Crystal & Case & Method & Remark & Arrhenius desorption energy E$_{des}$ of the gaseous product, T = 250 °C [eV] & lg(k$_{des}$/s⁻¹) for gaseous product desorption, T = 250 °C \\
\hline
amorphous Al2O3 with 7.2 OH per nm² & reaction OH* + Hacac → acac* + H2O (Hacac = acetylacetone (enol)), 1.11 nm² cell, gas at 10 Pa & transition-state theory on optB88-vdW//r2SCAN+rVV10 & not checked against measurements; one patch of a glass that a learned potential made; other bonds change too; the slab has a lower form & 0.72 & 9.6 \\
amorphous SiO$_2$ with 4.1×10¹⁴ OH/cm² & reaction O-H* + CoCp(CO)2 → O-Co(CO)2* + CpH (CoCp(CO)2 = dicarbonyl(cyclopentadienyl)cobalt), 1.45 nm² surface unit cell, gas-phase pressure of 10 Pa & transition-state theory on optB88-vdW//r2SCAN+rVV10 & not checked against measurements; one patch of a glass that a learned potential made; other bonds change too; the slab has a lower form & 0.61 & 10.3 \\